Computed values

## PtPd6Cr2 in Fmmm
r2SCAN meta-GGA results
ΔHf: -0.16 eV atom⁻¹